Calculated properties

crystal; space group; system; theory; mean surface energy γ [J/m²]; mean tensile surface stress τ (in-plane average) [N/m]
tetragonal SrCoZn2Ga (110) surface; P4/mmm, #123; top layer 2 Zn, then SrCoGa and, on the other side, top layer SrCoGa, then 2 Zn; r2SCAN; 1.08; 0.5
cubic Mg10Ir19B16 (100) surface; I-43m, #217; top layer half a plane of B, then 2 B and 2 Ir and, on the other side, top layer half a plane of B, then Mg; r2SCAN; 1.93; 1.8
orthorhombic CoPd2Se2 (110) surface; Ibam, #72; top layer Se, then Pd and, on the other side, top layer 2 Pd, then Se; r2SCAN; 0.91; 0.4
tetragonal Zr3Cu (100) surface; P4/mmm, #123; top layer ZrCu, then 2 Zr and, on the other side, top layer 2 Zr, then ZrCu; r2SCAN; 1.92; 2.2
hexagonal Zr5Ge3 (10-11) surface; P63/mcm, #193; top layer 2 Zr, then Ge and, on the other side, top layer Ge, then Zr; r2SCAN; 1.99; 1.8
Ba2NiIrIn4; Amm2; (001) surface, ending in Ba over 2 In; r2SCAN; 0.65; 0.8
hexagonal CoNb3S6 (10-11) surface; P6322, #182; top layer S, then Nb, S, S, Nb, S and Co and, on the other side, top layer S, then Nb, S, S, Nb, S, S, Nb, S and Co; r2SCAN; 1.39; 0.2
Heusler Ni2TaGa (100) surface; -; top layer 2 Ni, then TaGa and, on the other side, top layer TaGa, then 2 Ni; r2SCAN; 2.58; 3.6
1H-CaAlSi (10-10) surface; -; top layer half a plane of Ca, then Al and, on the other side, top layer half a plane of Ca, then Si; r2SCAN; 1.10; 0.9
tetragonal HfZrAu (001) surface; I4mm, #107; top layer Zr, then Hf and, on the other side, top layer Au, then Hf; r2SCAN; 1.61; 1.3
Sr2GaSi3; Pmm2; (100) surface, ending in SrSi2 over SrGaSi and, on the other side, ending in SrGaSi over SrSi2; r2SCAN; 0.59; 0.9
hexagonal Y6Ni20P13 (11-20) surface; P-6, #174; top layer Y (out of YP), then P (out of YP2), Ni, Ni, P, Ni and 2 Ni and, on the other side, top layer Ni, then P, 2 Ni, YP (out of YP2), Ni, P (out of YP) and Ni; r2SCAN; 1.78; 0.4